Relaxed structures from a DFT study of the aqueous cleavage of the Si-H bond of SiH(SiH3)2-H (a cluster model of silicon) by HF; 4 further explicit waters

They can include metastable forms and fragments. Learned potentials proposed many of the starting structures.

The reactants' complex (1 F, 17 H, 4 O and 3 Si atoms, singlet), relaxed in B3LYP-D4 in a continuum of water:
25
pbc="F F F"
Si -1.993 1.904 -0.231
Si -0.103 1.552 1.116
Si -0.656 0.247 2.987
H 0.966 0.89 0.328
F 3.125 -1.045 -0.583
O 1.463 -2.039 0.84
O -0.871 -2.014 -0.411
O 1.955 0.613 -2.435
O -0.461 -0.655 -2.723
H -2.955 2.796 0.471
H -2.676 0.614 -0.513
H -1.624 2.536 -1.525
H 0.417 2.871 1.576
H 0.55 -0.096 3.787
H -1.319 -1.013 2.563
H -1.599 0.997 3.86
H 0.566 -2.033 0.387
H 1.667 -2.97 1.019
H 2.414 -1.484 0.023
H 0.381 -0.14 -2.639
H -1.577 -1.587 0.098
H 2.403 0.064 -1.755
H 1.841 1.478 -2.012
H -0.78 -1.478 -1.242
H -1.132 -0.008 -2.988

The products' complex (1 F, 17 H, 4 O and 3 Si atoms, singlet), relaxed in B3LYP-D4 in a continuum of water:
25
pbc="F F F"
Si -2.841 0.193 -0.495
Si -1.62 -0.004 1.504
Si 0.478 1.058 1.537
H -2.039 3.382 0.669
F -2.517 0.82 2.643
O 3.288 -0.443 -1.446
O -0.201 -1.48 -0.207
O 0.736 -0.318 -2.453
O 2.392 -2.195 0.484
H -3.269 -1.143 -0.988
H -4.06 1.02 -0.284
H -2.016 0.841 -1.546
H -1.607 -1.379 2.058
H 0.398 2.302 2.35
H 0.906 1.425 0.164
H 1.515 0.181 2.139
H 0.068 -1.073 -1.076
H 3.565 0.384 -1.023
H 1.681 -0.264 -2.16
H -1.651 3.317 0.017
H -0.692 -2.284 -0.436
H 1.436 -1.996 0.336
H 0.423 0.599 -2.481
H 2.571 -1.896 1.388
H 3.057 -1.048 -0.698

An intermediate (1 F, 17 H, 4 O and 3 Si atoms, singlet), relaxed in B3LYP-D4 in a continuum of water:
25
pbc="F F F"
Si -1.003 -1.268 -2.401
Si -2.263 -0.972 -0.446
Si -1.747 0.738 1.073
H -3.306 -1.977 -0.093
F -1.044 -2.181 0.527
O 1.494 -1.859 0.555
O 2.298 0.512 0.326
O 1 1.949 -1.404
O 2.041 1.677 2.628
H -1.845 -1.866 -3.48
H 0.229 -2.1 -2.307
H -0.573 0.064 -2.93
H -3.252 -0.034 -1.206
H -0.622 0.487 2.018
H -1.425 2 0.343
H -2.942 1.051 1.912
H 0.497 -1.981 0.533
H 1.84 -2.403 -0.17
H 1.926 -0.465 0.392
H 2.197 0.958 1.235
H 1.759 1.047 -0.352
H 0.269 2.412 -0.961
H 0.565 1.403 -2.081
H 2.714 1.394 3.269
H 1.193 1.415 3.022
